First-principles data

r²SCAN+rVV10 run on bare (-111) surface of monoclinic HfO2, reaction H2O → OH* + H* (dissociative adsorption), cell area 1.31 nm² (remark: charges from the smooth valence density) finished: Bader net charge of the atoms supplied by the gas, at the transition state = -0.02 e, Bader charge summed over the atoms from the gas phase, adsorbed products = 0.00 e
r²SCAN+rVV10//rev-vdW-DF2 run on the reaction (Cp)* → CHCHCHCHCH* on Si-terminated Mo5Si3(110) (remark: the same calculation in rev-vdW-DF2 missed its lab check) finished: activation energy (Ea) relative to the adsorbed reactant state = 0.67 eV
DD-r²SCAN run on cubic BAs, As-on-B antisite, spin magnetic moments of 0 and 1 μB in charge states +2 and +1, respectively (remark: such values missed their lab check) finished: energy released on relaxing charge state +2 from the equilibrium geometry of charge state +1 to its own = 0.08 eV, SHR in charge state +2, from the geometry of charge state +1 = 2.4, effective vibrational quantum ħΩ at charge +2 along the generalized coordinate Q between charge states +2 and +1 = 33 meV, energy released on relaxing charge state +1 from the equilibrium geometry of charge state +2 to its own = 0.08 eV, SHR in charge state +1, from the geometry of charge state +2 = 2.4, effective vibrational quantum ħΩ at charge +1 along the generalized coordinate Q between charge states +2 and +1 = 32 meV
r²SCAN+rVV10 run on initially bare Ru(0001), after adsorbing 7.9 I per nm², 0.76 nm² cell (remark: this method missed its lab check on level shifts) finished: work function = 4.43 eV, ΔΦ relative to the unmodified surface = -0.65 eV
PW6B95-D3(BJ)//ωB97X-D3(BJ) run on the gas-phase ligand exchange WH2Cp2 + TiCl4 → WHCp2Cl + TiHCl3 (remark: not checked against measurements) finished: ΔH of reaction at 298 K = 103.8 kJ/mol
HSE06 hybrid DFT run on hydrogen interstitial near the heterointerface of an amorphous HfO2 film on amorphous InGaZnO4, 5.8 Å into the amorphous InGaZnO4 from interface 1, bonded to 1 O at charge +1, bonded to 1 Ga + 1 In + 1 Zn at charge -1, Fermi level at the VBM of amorphous InGaZnO4, against H2 molecules (remark: one site in one model; its depth differs with its charge; not checked against measurements) finished: formation energy (q = -1) = 3.75 eV
HSE06-D3(BJ)//r²SCAN+rVV10 run on amorphous Si2N2O surface bearing 1.7 NH2 groups, 3.4 OH groups and 3.4 NH groups per square nanometer, etch step (*NH)2(*O)Si(OH) + HCl(g) → (*NH)2SiCl(OH) + *OH (HCl breaking the Si-O back bond), central Si with r(Si–O) = 1.62, 1.66 Å and r(Si–N) = 1.70, 1.73 Å before reaction, scissile bond 1.66 Å, A_cell = 1.18 nm² (remark: not checked against measurements; a proton is already shared or passed in the adsorbed state; one patch of a glass that a learned potential made; one site of one small amorphous model; the surface is metastable, as it has a lower form) finished: reactant adsorption energy (negative if bound) = -0.82 eV
r2SCAN meta-GGA run on Al substituting for Cu at the coincidence interface of Al-terminated θ-CuAl2(001) with N-terminated WC-type TaN(0001), most stable site, one antisite atom per 1.08 nm², matched at 3:15 surface cells, rotated by 15°, TaN strained by 0.1% and -3.7% (remark: an idealized interface, with no sites tried inside the TaN) finished: shortest Al-Cu interatomic distance around the antisite = 2.42 Å, distance from the Al antisite atom to the nearest other Al atom = 2.59 Å, Voronoi polyhedron volume, Al antisite = 14.9 Å³